compound  space group  method  result
Pt3Si4  No. 12  r2SCAN  unscreened intraband plasma energy 6.34 eV; minimum unscreened plasma energy over polarizations 5.01 eV; lowest-energy plasmon 20.16 eV; plasmonic FOM (−Re ε/Im ε) at 633 nm 0.27; solar absorptance of an opaque sample 39 %; T_vis of a 10 nm film 38 %
NiGaSi  No. 216  r2SCAN  unscreened intraband plasma energy 7.72 eV; lowest-energy plasmon 17.38 eV; solar absorptance of an opaque sample 35 %; T_vis of a 10 nm film 45 %; mean imaginary part of the interband dielectric function from 800 to 2500 nm 6.7
MgCuGe  No. 139  r2SCAN  unscreened intraband plasma energy 5.65 eV; minimum unscreened plasma energy over polarizations 4.53 eV; lowest-energy plasmon 15.46 eV; plasmonic FOM (−Re ε/Im ε) at 633 nm 0.32; solar absorptance of an opaque sample 37 %; T_vis of a 10 nm film 34 %
Y3Pt2ZnIn3  No. 189  r2SCAN  unscreened intraband plasma energy 3.93 eV; minimum unscreened plasma energy over polarizations 2.78 eV; lowest-energy plasmon 12.74 eV; plasmonic FOM (−Re ε/Im ε) at 633 nm 0.30; solar absorptance of an opaque sample 41 %; T_vis of a 10 nm film 25 %
PdPtCuZn  No. 216  r2SCAN  unscreened intraband plasma energy 5.95 eV; plasmonic FOM (−Re ε/Im ε) at 633 nm 0.39; solar absorptance of an opaque sample 37 %; T_vis of a 10 nm film 26 %; mean imaginary part of the interband dielectric function from 800 to 2500 nm 27
Mg2Ir5ZnB2  No. 127  r2SCAN  unscreened intraband plasma energy 5.39 eV; minimum unscreened plasma energy over polarizations 4.09 eV; plasmonic FOM (−Re ε/Im ε) at 633 nm 0.10; solar absorptance of an opaque sample 42 %; T_vis of a 10 nm film 37 %; mean imaginary part of the interband dielectric function from 800 to 2500 nm 23
Sc2Ni3IrSi4  No. 115  r2SCAN  unscreened intraband plasma energy 4.50 eV; minimum unscreened plasma energy over polarizations 4.09 eV; lowest-energy plasmon 19.63 eV; solar absorptance of an opaque sample 46 %; T_vis of a 10 nm film 28 %; energy width ΔE of the hyperbolic window 0.00 eV
Y2InSn2  No. 127  r2SCAN  unscreened intraband plasma energy 3.50 eV; lowest-energy plasmon 13.39 eV; solar absorptance of an opaque sample 43 %; T_vis of a 10 nm film 20 %; energy width ΔE of the hyperbolic window 0.00 eV; mean imaginary part of the interband dielectric function from 800 to 2500 nm 34
Sc6AsN2S3  No. 12  r2SCAN  unscreened intraband plasma energy 2.63 eV; minimum unscreened plasma energy over polarizations 2.08 eV; lowest-energy plasmon 19.12 eV; solar absorptance of an opaque sample 60 %; T_vis of a 10 nm film 58 %; energy width ΔE of the hyperbolic window 0.09 eV
Y3Mg3PtCuZn  No. 174  r2SCAN  unscreened intraband plasma energy 3.76 eV; minimum unscreened plasma energy over polarizations 3.24 eV; lowest-energy plasmon 12.44 eV; plasmonic FOM (−Re ε/Im ε) at 633 nm 0.49; solar absorptance of an opaque sample 35 %; T_vis of a 10 nm film 27 %
CaAu9Al2  No. 141  r2SCAN  unscreened intraband plasma energy 4.67 eV; minimum unscreened plasma energy over polarizations 4.46 eV; plasmonic FOM (−Re ε/Im ε) at 633 nm 2.0; solar absorptance of an opaque sample 22 %; T_vis of a 10 nm film 41 %; energy width ΔE of the hyperbolic window 0.00 eV
Ag2Zn3Al  No. 12  r2SCAN  unscreened intraband plasma energy 6.78 eV; minimum unscreened plasma energy over polarizations 6.17 eV; lowest-energy plasmon 10.31 eV; plasmonic FOM (−Re ε/Im ε) at 633 nm 1.1; solar absorptance of an opaque sample 18 %; T_vis of a 10 nm film 16 %
Ca3Pd4Sn2  No. 12  r2SCAN  unscreened intraband plasma energy 4.13 eV; minimum unscreened plasma energy over polarizations 2.15 eV; lowest-energy plasmon 11.04 eV; plasmonic FOM (−Re ε/Im ε) at 633 nm 0.69; solar absorptance of an opaque sample 40 %; T_vis of a 10 nm film 47 %
YPtZnGe2  No. 119  r2SCAN  unscreened intraband plasma energy 4.32 eV; minimum unscreened plasma energy over polarizations 3.77 eV; lowest-energy plasmon 16.01 eV; interband threshold energy Eib 0.47 eV; solar absorptance of an opaque sample 45 %; T_vis of a 10 nm film 26 %
LaIr6Ge3Si  No. 187  r2SCAN  unscreened intraband plasma energy 2.77 eV; minimum unscreened plasma energy over polarizations 2.52 eV; lowest-energy plasmon 21.96 eV; solar absorptance of an opaque sample 49 %; T_vis of a 10 nm film 22 %; energy width ΔE of the hyperbolic window 0.00 eV
Ba4SrAl5Ge  No. 187  r2SCAN  unscreened intraband plasma energy 2.17 eV; minimum unscreened plasma energy over polarizations 1.75 eV; lowest-energy plasmon 10.22 eV; solar absorptance of an opaque sample 48 %; T_vis of a 10 nm film 25 %; energy width ΔE of the hyperbolic window 0.00 eV